DFT results

| compound | system | theory | remark | result |
|---|---|---|---|---|
| amorphous HfO2 surface model (OH coverage = 6.7 nm⁻²) | band of the torsion of OH bonded to Hf (mixed with the antisymmetric Hf-O stretch of OH bonded to two Hf; the lower in wavenumber of 2 such; one mode per cell), computational cell 1.2 nm² in area | PBEsol | not checked against measurements; one small patch, and a learned potential made the glass; less sure, as it couples to atoms that were held | integrated IR absorption intensity per cell, polarised along the surface normal 37 km/mol |
| bare (0001)-oriented Ru | band of the symmetric Si-C stretch of CH3 bonded to Ru and Si (one mode per cell) at the reacting site before the step Cl* + SiMe3* → SiMe3Cl (earlier: SiMe3Cl dissociates at its bond to Cl), computational cell 1.0 nm² in area | rev-vdW-DF2 | not checked against measurements | integrated IR absorption intensity per cell, polarised along the surface normal 0.8 km/mol |
| 4H-SiC(0001) with 1 ML of OH atop the surface Si atoms | band of the umbrella of CH3 bonded to N (mixed with the antisymmetric deformation of CH3 bonded to N; 6 modes per cell) at the reacting site after the step O-H* + Hf(NMe2)4 → O-Hf(NMe2)3* + HNMe2, computational cell 1.0 nm² in area | r2SCAN+rVV10 | not checked against measurements; an idealized termination; the product may have lower forms | integrated IR absorption intensity per cell, polarised along the surface normal 1.3 km/mol |
| 2×1-reconstructed (100) face of silicon with one hydrogen atom chemisorbed on every dimer atom | band of the rock of CH3 bonded to N (the 2nd highest in wavenumber of 3 such; 2 modes per cell) at the reacting site after the step Si-H* + HfCp(NMe2)3 → Si-Hf(C5H5)(NMe2)2* + HNMe2, computational cell 1.2 nm² in area | PBEsol | not checked against measurements; the product may have lower forms | integrated IR absorption intensity per cell, polarised along the surface normal 2.0 km/mol |
| amorphous InGaZnO4 with 6.9 OH per nm² | band of the bend of OH bonded to Ga and In (the higher in wavenumber of 2 such; one mode per cell) at the reacting site before the step O-H* + HfCl4 → O-HfCl3* + HCl, 1.2 nm² cell | rev-vdW-DF2 | not checked against measurements; one small patch, and a learned potential made the glass | integrated IR absorption intensity per cell, polarised along the surface normal 4.7 km/mol |
| β-Si3N4(0001) with 6.0 NH2 and 6.0 NH per nm² | band of the antisymmetric N-H stretch of weakly hydrogen-bonded NH2 bonded to Si (4 modes per cell) at the reacting site before the step Ru(chd)(CO)3 → Ru(chd)(CO)2* + CO (chd = 1,3-cyclohexadiene), 1.5 nm² cell | PBEsol | not checked against measurements | integrated IR absorption intensity per cell, polarised along the surface normal 30 km/mol |
| α-cristobalite SiO2(101) with 4.9 single silanols per nm² | band of the Si-O stretch of OH bonded to Si (mixed with the motion of the slab's own bonds; bend of OH bonded to Si; 7 modes per cell) at the reacting site after the step O-H* + RuCpEt(CO)2 → O-Ru(C5H5)(CO)2* + C2H6, 1.6 nm² cell | r2SCAN+rVV10 | not checked against measurements; the product may have lower forms | integrated IR absorption intensity per cell, polarised along the surface normal 370 km/mol |
| bare (111)-oriented Rh | band of the bend of CH bonded to two C and Co (mixed with the skeletal bend at CH bonded to two C and Co; the 6th highest in wavenumber of 6 such; 5 modes per cell) at the reacting site after the step CoCp(CO)2 → Co(C5H5)(CO)* + CO*, computational cell 1.0 nm² in area | r2SCAN+rVV10 | not checked against measurements; the product may have lower forms | integrated IR absorption intensity per cell, polarised along the surface normal 32 km/mol |
| hydroxylated α-Al2O3(0001), with 15.3 bridging OH per nm² | band of the bend of OH bonded to two Al (the 2nd highest in wavenumber of 3 such; 5 modes per cell) at the reacting site after the step O-H* + (O)2MoF4* → (O)3MoF3* + HF (earlier: MoF6 binds at O-H and loses F as HF, then the grafted group loses F as HF to another O-H), 1.4 nm² cell | rev-vdW-DF2 | not checked against measurements; the product may have lower forms | integrated IR absorption intensity per cell, polarised along the surface normal 62 km/mol |
| GaN(10-10) slab with a single H adsorbed on every top-layer N and a single NH2 on every top-layer Ga | band of the scissor of NH2 bonded to Ga and Hf (mixed with the scissor of NH2 bonded to Ga; one mode per cell) at the reacting site after the step N-H* + HfCl4 → N-HfCl3* + HCl, computational cell 1.0 nm² in area | PBEsol | not checked against measurements; the product may have lower forms | integrated IR absorption intensity per cell, polarised along the surface normal 2.4 km/mol |
| clean Si0.25Ge0.75(001)-2×1 | band of the bend of SiH bonded to two Ge and Si (2 modes per cell) at the reacting site after the step GeH4(g) → GeH3* + H* (at the two atoms of one dimer (bare Si and bare Si)), 2.5 nm² cell | rev-vdW-DF2 | not checked against measurements; the product may have lower forms | integrated IR absorption intensity per cell, polarised along the surface normal 0.3 km/mol |
| hydrogen-covered (100) face of Si0.5Ge0.5 (2×1 phase, one H bound to each dimer atom) | band of the bend of SiH bonded to three Ge (2 modes per cell) at the reacting site after the step Si-H* + Hf(NMe2)4 → Si-Hf(NMe2)3* + HNMe2, computational cell 1.2 nm² in area | PBEsol | not checked against measurements; one random arrangement of the alloy; the product may have lower forms | integrated IR absorption intensity per cell, polarised along the surface normal 0.3 km/mol |
| bare (110)-oriented Mo | band of the bend of CH bonded to two C and O (mixed with the C-C stretch of CH3 bonded to C; the lower in wavenumber of 2 such; one mode per cell) at the reacting site after the step AlMe2(OiPr) → AlMe(OiPr)* + Me*, computational cell 1.1 nm² in area | r2SCAN+rVV10 | not checked against measurements; the product may have lower forms | integrated IR absorption intensity per cell, polarised along the surface normal 0.3 km/mol |
| Ge(100)-(2×1), with one SH and one H on each dimer, and every SH on the same side of the row | band of the S-H stretch of weakly hydrogen-bonded SH bonded to Ge (one mode per cell) at the reacting site after the step S-H* + SiMe3(NMe2) → S-SiMe3* + HNMe2, 1.3 nm² cell | PBEsol | not checked against measurements; the product may have lower forms | integrated IR absorption intensity per cell, polarised along the surface normal 3.2 km/mol |
| bare m-ZrO2(-111) | band of the rock of CH3 bonded to N (mixed with the antisymmetric N-C stretch of CH3 bonded to N; the 3rd highest in wavenumber of 3 such; one mode per cell) at the reacting site after the step SiMe3(NMe2) → SiMe3* + NMe2*, computational cell 1.3 nm² in area | PBEsol | not checked against measurements; the product may have lower forms; rough, from few k-points | IR intensity per cell summed over both in-plane directions 15 km/mol |